{"formula": "Sc2GaTe", "sg": "P63/mmc", "case": "neutral Ga vacancy, Ga-rich", "xc": "r2SCAN", "E_f [eV]": 1.78}
{"formula": "Th2RuAl3", "sg": "P63/mmc", "case": "(11-20) surface", "xc": "r2SCAN", "WF [eV]": 3.62}
{"formula": "Pb3Fe10SnO20", "sg": "C2/m, no. 12", "xc": "r²SCAN+U", "incompressibility [GPa]": 89}
{"formula": "ZnInAsSe", "sg": "R3m, no. 160", "xc": "r²SCAN+rVV10", "crystal density [g/cm^3]": 5.44, "ΔE vs. competing phases [meV atom⁻¹]": 49, "crystal binding energy relative to isolated atoms [eV per atom]": 3.06}
{"formula": "Y3IrO6", "sg": "R-3, no. 148", "case": "Cr_Y", "xc": "the study of a defect (r²SCAN, against HSE06's band edges)", "defect formation energy for a midgap Fermi level, minimized over the allowed atomic chemical potentials [eV]": 1.43}
{"formula": "Ti2CuGa", "sg": "P4/mmm, no. 123", "case": "(212) surface", "xc": "PBEsol", "WF [eV]": 4.06}
{"formula": "PN5S3F2", "sg": "R3m, no. 160", "xc": "r²SCAN+rVV10", "shear modulus [GPa]": 8, "Young's modulus [GPa]": 20}
{"formula": "tetragonal La2CoO4", "sg": "I4/mmm", "xc": "r²SCAN+U", "crystal density [g/cm^3]": 6.94, "ΔE vs. competing phases [meV atom⁻¹]": 26}